Computed values

B2GP-PLYP-D3(BJ)//ωB97X-D3(BJ) predicts that the gas-phase dissociation MeSO3H → CH3SO2 + OH (parent molecule: methanesulfonic acid) (remark: not checked against measurements) has a BDE(0 K) of 3.65 eV.
ωB97M(2)//PBE0-D3(BJ) gives the gas-phase reaction Zn(CF3)Cl → ZnCl + CF3 (remark: the same calculation in ωB97M-V missed its lab check) a ΔH_diss(298 K) of the bond of 300.6 kJ/mol.
r2SCAN ΔSCF on r2SCAN+rVV10 geometries gives a surface Ru atom (bonded to H and 9 Ru; level with the adsorbate-free surface's top heavy atom) beside intact adsorbed AlEt3 on pristine ruthenium (0001) substrate (coverage 0.99 per nm²) (remark: its lab check passed, but had no case like this; partly dissociated, with a bond stretched by over 18%) a binding energy of the Ru 3d5/2 photoemission line (zero at the Fermi level, calibrated using one measured line) of 279.68 eV, a Ru 3d5/2 core-level shift with respect to the substrate line of -0.31 eV, a Ru 3d5/2 CLS in the initial-state approximation, relative to the substrate peak of -0.27 eV and a Ru 3d5/2 XPS shift due to final-state effects, measured from the substrate's own peak of -0.04 eV.
r2SCAN+rVV10 gives the reaction Hthd → thd* + H* (by O-H scission, opening one of the surface's Si-N bonds; Hthd = 2,2,6,6-tetramethyl-3,5-heptanedione (enol)) on a-Si3N4 slab terminated by NH2 (4.3 nm⁻²) and NH (4.3 nm⁻²) (2.33 nm² cell) (remark: not checked against measurements; its edge-sharing tetrahedra may be unusually reactive; one patch of a glass that a learned potential made; the slab has a lower form) a ΔE_rxn (separated reactants → adsorbed products) of -0.59 eV.
rev-vdW-DF2 predicts that the reaction Mo(C6H6)2(g) + 2 SiH3CH3(g) → MoSi2(s) + 2 C6H6(g) + C2H2(g) + 5 H2(g) (remark: this method missed its lab check, putting depositions too far uphill) has a reaction energy without zero-point or thermal corrections of 0.71 eV, a reaction free energy ΔG(T = 200 °C, pi = 1 bar for each gas) of -2.65 eV, a reaction free energy ΔG(T = 300 °C, pi = 1 bar for each gas) of -3.24 eV and a reaction free energy ΔG(T = 400 °C, pi = 1 bar for each gas) of -3.84 eV.
r2SCAN+rVV10 gives the reaction Si-O + NH3 → Si-NH2 + H-O of one molecule with one Si-O bond in hybrid organosilica glass (SiCOH) with CH2 substituted for one in four bridging oxygens (simulation cell Si32C16O48H32) (at one 1.62 Å bond picked for a low transition state, with the attacked Si bonded to 4 O, and the leaving O to 2 Si at an angle of 135° to the bond, with the molecule beside it, before it reacts) (remark: the glass is a bond-switching model) a partial charge of the attacked silicon from Bader analysis of 3.27 e, a Bader effective charge of the departing O atom of -1.64 e, a net atomic charge of the molecule's N from Bader analysis of -1.30 e and a Bader charge of the transferred hydrogen of 0.44 e.
ωB97M-V//r2SCAN+rVV10 predicts that the reaction C3H9OSi* + H* → C3H10OSi at a full inhibitor layer of (dimethylamino)trimethylsilane (bound by SiMe3(NMe2) + H* → SiC3H9* + C2H7N; 2.7 per nm²) on a-Al2O3 with an OH site density of 7.2 sites/nm² (1.11 nm² cell) (remark: r2SCAN+rVV10 missed its lab check on layers' densities and losses; one patch of a glass that a learned potential made; the slab has a lower form) has an Ea of 0.60 eV, an E_rxn, adsorbed final state of 0.38 eV, a reaction energy including product desorption of 1.65 eV and an energy cost of desorbing the volatile by-product of 1.27 eV.
ωB97M-V//r2SCAN+rVV10 gives the reaction O-H* + RuO4 → O-RuO3(OH)* at a full inhibitor layer of methanesulfonic acid (bound by MeSO3H + OH* → CH3SO3* + H2O; 3.4 per nm²), less one molecule per cell, on a-SiO2 with an OH site density of 4.1 sites/nm² (1.45 nm² cell) (remark: not checked against measurements; its electronic state is in doubt; one patch of a glass that a learned potential made; the slab has a lower form) a ΔE_rxn (separated reactants → adsorbed products) of 0.71 eV.